When the band of the O-H stretch of OH bonded to Hf (the higher in wavenumber of 2 such; one mode per cell) at the reacting site after the step O-HfCl2(OH)* + H2O → O-HfCl(OH)2* + HCl (earlier: HfCl4 binds at O-H and loses Cl as HCl, then H2O replaces the grafted group's Cl with OH, releasing HCl) on α-cristobalite SiO<sub>2</sub>(101) surface with 4.9 single silanol groups per nm² (slab model with a cell area of 1.6 nm²) is calculated with rev-vdW-DF2 (remark: the product may have lower forms), the average length of the stretching bonds is 0.963 Å.